gaseous InMe3(thf), name: trimethyl(tetrahydrofuran)indium
functional: binary-encounter-Bethe (BEB) theory on G0W0 levels//ωB97X-D3(BJ)
remark: this method missed its lab check
peak total electron-impact ionization cross section: 27.5 Å²

MgO (space group Fm-3m), B on Mg's site next to Na on Mg's site, charge -1, spin 1/2, about Cs symmetry, nucleus: O with 5 Mg at 1.95 to 2.05 Å, 2.75 Å from the atom with the most spin, mean of 2 alike
functional: PBEsol on HSE06 geometries
isotropic ¹⁷O hyperfine coupling a: -48.9 MHz
axial ¹⁷O hyperfine coupling b (A∥ = a + 2b): -3.91 MHz
quadrupole coupling eQVzz/h of ¹⁷O: 1.34 MHz
net spin on the atom (in its Voronoi cell): 0.039 electrons

bare (0001) face of alpha-phase Al2O3, reaction AlCl3(en)* + 3 H* (on O) → Al vacancy holding 3 H + AlCl3(en)(g) (en = ethylenediamine) at a top Al atom (originally bonded to 3 O), in-plane supercell area: 1.37 nm2
functional: ωB97M-V//r2SCAN+rVV10
remark: not checked against measurements; a state may be metastable
desorption energy of the etch product: 3.61 eV

beta-gallium oxide (space group No. 12), Fe atom occupying a Ga lattice site next to a S atom occupying an O lattice site, charge +2, spin 5/2, on the O site with 3 Ga at a mean 1.91 Å and the Ga site with 6 O at a mean 2.00 Å, about C1 symmetry, nucleus: Fe with 5 O at 1.94 to 2.10 Å and 1 S at 2.63 Å, part of the defect and with the most spin
functional: PBEsol on HSE06 geometries
net spin on the atom (in its Voronoi cell): 3.960 electrons

α-quartz SiO2(10-10) with 7.6 vicinal silanols per nm², after adsorbing 6.1 HCl per nm², in-plane supercell area: 1.31 nm2
functional: HSE06//r2SCAN+rVV10
highest occupied level of the slab's upper half (relative to vacuum): -8.86 eV
lowest unoccupied level of the slab's upper half (relative to vacuum): -1.86 eV

reaction SiH3CH3* → CH3* + SiH3* on Si-terminated PtSi(011) (axes b < a < c) precovered with 5.1 F per nm², periodic surface cell of 1.58 square nanometres
functional: RPBE//rev-vdW-DF2
remark: it binds differently on the clean surface
energy of the transition state less that on the clean surface, both relative to the gas: 1.07 eV

hydroxylated wurtzite ZnO(0001), with 5.6 bridging OH per nm², N atom (in NH2; bonded to 2 H, and to 2 Zn of the surface) of the adsorbed product of the step OH* + NH3 → NH2* + H2O, coverage 0.92 per nm²
functional: PBEsol ΔSCF on r2SCAN+rVV10 geometries
remark: the slab has an unscreened polarization field; the slab's own field lowers the top's lines by roughly 0.2 eV against the substrate's; the product may have lower forms
core-level N 1s binding energy (from the vacuum level of the adsorbate-free surface, calibrated to one measured line): 401.35 eV

Y-Mo co-doped m-Hf0.5Zr0.5O2 (P21/c), 12.5 cat% Y and 6.25 cat% Mo, fully relaxed Hf13Zr13Y4Mo2O64 supercell, one special quasi-random structure
functional: LDA
remark: not checked against measurements
mean optical permittivity: 5.37

V_As near the Al2O3/As-terminated GaAs(001) interface, distance into GaAs from interface 1 of 0.7 Å, interface 1 being the upper (001) face of GaAs with As termination, against Al2O3, neighbours 2 Al + 2 Ga
functional: HISS
remark: one site in one model; includes a wider rearrangement of the stack; the defect moves or rebonds away from this site; the same calculation in HSE06 missed its lab check
effective correlation energy U (charge 0): 0.33 eV

gas-phase dissociative electron attachment e⁻ + Sn(dmae)2 → Sn(dmae) + dmae⁻, dmae: 2-dimethylaminoethoxo
functional: B2GP-PLYP-D3(BJ)//ωB97X-D3(BJ)
remark: not checked against measurements
thermochemical threshold energy at 0 K: 2.36 eV

H-covered Si(001)-2×1, band of the Si-H stretch of SiH bonded to two Si and Sn (one mode per cell) at the reacting site before the step H* + H* → H2(g) (at neighbouring atoms of two dimers in one row (Si-H and Sn-H)), 2.4 nm² cell
functional: rev-vdW-DF2
harmonic wavenumber: 2083 cm-1

bare (110)-oriented tantalum surface, ordered monolayer of the carboxylic acid C12H25NO2 (R-COOH → RCOO* + ½ H2, R = 11-aminoundecyl), Γ = 5.21 molecules nm⁻², 2/cell
functional: BEEF-vdW on rev-vdW-DF2 geometries
remark: this kind of calculation missed its lab check; such changes were mostly too negative; a carboxylate has bent over, and binds through its carbon too
change in work function on coating: -1.43 eV

gas-phase abstraction Al(CH3CH(CH3)O)(CH3)2 + Br → Al(CH3CH(CH3)O)(CH2)(CH3) + HBr
functional: ωB97X-D3(BJ)
C-H distance (reacting bond in the first reactant): 1.10 Å
C-H Mayer bond order (reacting bond in the first reactant): 0.93
Hirshfeld charge on the Al in the first reactant: 0.61 e
Hirshfeld charge on the C at the reaction site in the first reactant: -0.31 e

bare AlAs(110), band of the skeletal bend at C bonded to As and three C (mixed with the C-As stretch of AsH bonded to Al and C; bend of AsH bonded to Al and C; the higher in wavenumber of 2 such; one mode per cell) at the reacting site after the step AsH2C(CH3)3(g) → AsHC(CH3)3* + H* (at two bonded surface atoms (bare Al and bare As)), slab model with a cell area of 1.4 nm²
functional: rev-vdW-DF2
remark: not checked against measurements; the product may have lower forms
infrared intensity (per cell, field normal to the surface): 0.2 km/mol

bilayer of ZrSSe (S-Zr-Se from the bottom) on ZrSSe (Se-Zr-S from the bottom) sliding from AcB CaB to AcB AbC stacking, site order: bottom to top, uppercase = anion
functional: rev-vdW-DF2
remark: not checked against measurements; sensitive to the choice of valence shells
energy of a shear domain wall (Frenkel-Kontorova model): 0.605 eV/nm
energy of a tensile domain wall (Frenkel-Kontorova model): 0.955 eV/nm
width of a tensile domain wall (Frenkel-Kontorova model): 7.17 nm

SiH3Cl adsorbed on bare monoclinic HfO2(-111), coverage 0.76 per nm², reacted: split into SiH3 (on O) and Cl (on Hf), 1 Si-Cl bond opened
functional: RPBE-D3//r2SCAN+rVV10
remark: not checked against measurements; other products may be lower
reactive adsorption energy from the gas (negative if exothermic): -1.81 eV

AgCl(100) facet, reaction Ag* + Cl* + TMEDA(g) → Ag vacancy + AgCl(TMEDA)(g) (TMEDA = tetramethylethylenediamine) at a top Ag atom (originally bonded to 4 Cl), in-plane supercell area: 1.81 nm2
functional: HSE06-D3(BJ)//r2SCAN+rVV10
remark: not checked against measurements; the whole slab distorted, so it may not be the real surface
overall reaction energy per atom removed: 1.34 eV

Ru(chd)(CO) adsorbed on Al/Ru-terminated RuAl(110), chd: 1,3-cyclohexadiene
functional: rev-vdW-DF2
longest Ru-C bond length within the adsorbate: 2.23 Å
longest C-C bond length within the adsorbate: 1.54 Å
C-O bond length within the adsorbate: 1.24 Å

B-Nb2O5 (space group C2/c), Pt on Nb's site
functional: DD-RSH-CAM
remark: a lower state may be missing; a further charge may be stable
lowest stable charge: -3 e

rock salt ZnO with Na on 8.33% of the cation sites and compensating vacancies on 4.17% of the O sites, stress-free, one quasi-random Zn44Na4O46 cell
functional: HSE06 on r2SCAN+rVV10 geometries
remark: the same calculation in r2SCAN+rVV10 missed its lab check
energy relative to the wurtzite phase: 179.2 meV per formula unit

gas-phase ligand-exchange reaction HfHCl3 + AlH3 → HfH2Cl2 + AlH2Cl
functional: ωB97X-D3(BJ)
reaction entropy at 298 K and 1 bar: 18.5 J/(mol K)
zero-point contribution to the reaction enthalpy: 1.7 kJ/mol

oxidation of the Si–C bond in Si(OH)F2-CH3 (a cluster model of a low-k organosilicate dielectric) by aqueous H2O2, 3 additional explicit water molecules, 1 M etchant, stepwise oxidation
functional: PBE0-D3(BJ)/SMD//B3LYP-D4
remark: this method missed its lab check
Gibbs energy of the reactant complex relative to the separated reactants (25 °C): 19.8 kJ/mol
Gibbs energy of the intermediate relative to the separated reactants (adduct, 25 °C): 58.9 kJ/mol
Gibbs energy of the second transition state relative to the separated reactants (C-O forms, Si-C breaks, O-O breaks and H transfer, 25 °C): 129.1 kJ/mol
Gibbs energy of the product complex relative to the separated reactants (25 °C): -311.9 kJ/mol

pair of neutral La and Pb atoms in vacuum, lowest-energy spin-unrestricted solution found
functional: scalar-relativistic r2SCAN
expectation value of S² (2.6 Å apart): 0.81

interstitial H near the HfO2–GaAs(001) interface (Ga-terminated GaAs), 4.4 Å into the amorphous HfO2 from interface 2, the lower cation-terminated (001) face of GaAs against HfO2, bonded to 1 O at charge +1, bonded to 2 Hf at charge -1
functional: TASK
remark: one site in one model; shallow levels aren't counted; includes a wider rearrangement of the stack
stable charge across the gap of GaAs: 1 e